First-principles data

Calculations on tantalum vanadium nitride (TaV2N) in C2/m with PBEsol yield a density of states within about 0.2 eV of the Fermi level of 0.589 states/eV per atom, a mean Fermi velocity of 3.206 10⁵ m/s, a shear modulus (Hill average) of 116.8 GPa, a Young's modulus (Hill average) of 303.4 GPa, a Drude plasma energy (mean over directions) of 4.153 eV and a resistivity times mean free path, ρλ (mean over directions) of 11.54 10⁻¹⁶ Ω m².
With PBEsol, we obtain for zirconium nickel copper silicide (ZrNiCuSi2) in I-4m2 (-2.4% uniaxial strain along [100]) a density of states within about 0.2 eV of the Fermi level of 0.287 states/eV per atom, an energy relative to the unstrained cell of 4.792 meV/atom and a uniaxial stress, positive in tension of -4.577 GPa.
Calculations on scandium selenide (Sc2Se) in I4/mmm with optB86b-vdW yield a density of states within about 0.2 eV of the Fermi level of 0.823 states/eV per atom.
Calculations on TiMoGeSi3 in C2 with r2SCAN yield a density of states within about 0.2 eV of the Fermi level of 0.346 states/eV per atom, a Drude plasma energy (mean over directions) of 3.166 eV and a resistivity times mean free path, ρλ (mean over directions) of 22.43 10⁻¹⁶ Ω m².